Calculated properties

According to DFT-r2SCAN, Ga4Al2O9 (space group P-1, no. 2) has a mean atomic volume of 10 Å³ per atom. When BaN2 (C2/c) is measured, the formation enthalpy is -41 kcal/mol (298 K). According to DFT-r2SCAN, BaN2 (space group C2/c) has an E_form of -0.7 eV/atom.